At the MACE-MPA-0+D3(BJ) (machine-learned potential) level, ordered In0.6Ga0.2Al0.2Sb [Imm2] shows a softest optical mode frequency at q = 0 (negative if unstable) of 37.26 cm⁻¹.

According to PBEsol, Rb4Au2O [C2/m] has a softest optical mode frequency at q = 0 (negative if unstable) of 40.71 cm⁻¹.

At the PET-OMAD-S (machine-learned potential) level, Ti2VC2 [C2/m] shows a softest optical mode frequency at q = 0 (negative if unstable) of 174.2 cm⁻¹.

At the PET-OMat-S (machine-learned potential) level, Sc3PdNi2 [P4/mmm] shows a softest optical mode frequency at q = 0 (negative if unstable) of 80.70 cm⁻¹.

At the PBEsol level, Cu2GeSSe2 [Cmc21] shows a softest optical mode frequency at q = 0 (negative if unstable) of 50.19 cm⁻¹.

According to MACE-MPA-0 (machine-learned potential), Ti2NiZn5 [I4/mmm] has a softest optical mode frequency at q = 0 (negative if unstable) of 101.2 cm⁻¹.

According to PBEsol, CsSbF4 [C2] has a softest optical mode frequency at q = 0 (negative if unstable) of 48.38 cm⁻¹.

At the PET-OMat-S (machine-learned potential) level, CdIn4P4Se [R3m] shows a softest optical mode frequency at q = 0 (negative if unstable) of 32.28 cm⁻¹.

According to MEAM (force field), FeNi4 [C2/m] has a softest optical mode frequency at q = 0 (negative if unstable) of 148.6 cm⁻¹.

According to SevenNet-l3i5 (machine-learned potential), V4Cr3 [Cm] has a softest optical mode frequency at q = 0 (negative if unstable) of 132.1 cm⁻¹.

At the SevenNet-l3i5 (machine-learned potential) level, ordered Mg0.4Cd0.6S0.6Te0.4 [R3m] shows a softest optical mode frequency at q = 0 (negative if unstable) of 27.12 cm⁻¹.

According to SevenNet-l3i5 (machine-learned potential), RhTeS2 [R-3m] has a softest optical mode frequency at q = 0 (negative if unstable) of 38.94 cm⁻¹.